Simulation summary

With SevenNet-l3i5 (machine-learned potential), we obtain for Hf4PtMg [C2/m] a lowest optical phonon at the zone centre (negative if imaginary) of 39.02 cm⁻¹.

With PBE+D3(BJ), we obtain for ReSTe [P63mc, No. 186] a lowest optical phonon at the zone centre (negative if imaginary) of 23.86 cm⁻¹.

Calculations on CdSnO2 [P4mm, No. 99] (on the lattice of PbSnO2) with LDA yield a lowest optical phonon at the zone centre (negative if imaginary) of 116.6 cm⁻¹.

Calculations on GeSi9 [R3m, No. 160] with LDA yield a lowest optical phonon at the zone centre (negative if imaginary) of 69.59 cm⁻¹.

With PBE, we obtain for double perovskite Ba2ZnMoO6 (at 12 GPa) (remark: doubtful) a lowest optical phonon at the zone centre (negative if imaginary) of 130.5 cm⁻¹.

With PBEsol, we obtain for ScInN2 [R-3m, No. 166] a lowest optical phonon at the zone centre (negative if imaginary) of 133.2 cm⁻¹ and a mean electronic relative permittivity of 9.093.

With PBEsol, we obtain for TlAlSb2 [P-4m2] (+4.5% shear strain between [100] and [001]) a lowest optical phonon at the zone centre (negative if imaginary) of 33.22 cm⁻¹.

Calculations on HfZn2Ge [P4/mmm, No. 123] with PET-OMat-S (machine-learned potential) yield a lowest optical phonon at the zone centre (negative if imaginary) of 84.99 cm⁻¹.

Calculations on SnO2 [P3221] (on the lattice of TiO2) with r2SCAN yield a lowest optical phonon at the zone centre (negative if imaginary) of 83.87 cm⁻¹.

Calculations on Al2AsSb [P3m1, No. 156] (+1% uniaxial strain along [1-100]) with PET-OMAD-S+D3(BJ) (machine-learned potential) yield a lowest optical phonon at the zone centre (negative if imaginary) of 38.58 cm⁻¹.

With PBE, we obtain for SiGe [Pmma] (+1.2% uniaxial strain along [001]) a lowest optical phonon at the zone centre (negative if imaginary) of 100.2 cm⁻¹.

With MACE-MPA-0 (machine-learned potential), we obtain for an ultrathin sheet of H2MnO2 (-1% biaxial strain in its plane) a lowest optical phonon at the zone centre (negative if imaginary) of 227.9 cm⁻¹.

Calculations on CuZr2 [I4/mmm] with r2SCAN yield a lowest optical phonon at the zone centre (negative if imaginary) of 127.7 cm⁻¹.

With PET-MAD-S 1.6 (machine-learned potential), we obtain for rock-salt scandium bismuthide (+0.5% uniaxial strain along [111]) a lowest optical phonon at the zone centre (negative if imaginary) of 179.2 cm⁻¹.

With SevenNet-0 (machine-learned potential), we obtain for Ga2AsBi [P-4m2, No. 115] (-2.25% biaxial strain in the (110) plane) a lowest optical phonon at the zone centre (negative if imaginary) of 59.35 cm⁻¹.

With PBEsol, we obtain for NaIO2F2 [Cmcm, No. 63] (-1.2% biaxial strain in the (010) plane) a lowest optical phonon at the zone centre (negative if imaginary) of 37.69 cm⁻¹, a mean electronic relative permittivity of 2.851 and a long-wavelength refractive index (mean over directions) of 1.688.

Calculations on GeSiC2 [P63mc] with PBEsol yield a lowest optical phonon at the zone centre (negative if imaginary) of 120.8 cm⁻¹.

Calculations on wurtzite indium antimonide [P63mc, No. 186] (-1% biaxial strain in the (10-10) plane) with PBE yield a lowest optical phonon at the zone centre (negative if imaginary) of 25.23 cm⁻¹.

Calculations on NaCl-type tin monoselenide (-2.4% biaxial strain in the (110) plane) with PBE yield a lowest optical phonon at the zone centre (negative if imaginary) of -33.53 cm⁻¹.

With GFN1-xTB (tight binding), we obtain for rock-salt titanium nitride [Fm-3m, No. 225] (-1% uniaxial strain along [001]) a lowest optical phonon at the zone centre (negative if imaginary) of 274.6 cm⁻¹.

Calculations on VZn3 [Pm-3m, No. 221] with SevenNet-0 (machine-learned potential) yield a lowest optical phonon at the zone centre (negative if imaginary) of 144.2 cm⁻¹.

Calculations on Ag2PbAsI [P3m1, No. 156] with PBE+D3 yield a lowest optical phonon at the zone centre (negative if imaginary) of 19.99 cm⁻¹.

Calculations on FeCo2Ni4Ag [Pmm2, No. 25] with MACE-MPA-0 (machine-learned potential) yield a lowest optical phonon at the zone centre (negative if imaginary) of 114.6 cm⁻¹.

With GFN1-xTB (tight binding), we obtain for SnSi5Ge6 [C2] a lowest optical phonon at the zone centre (negative if imaginary) of 56.38 cm⁻¹.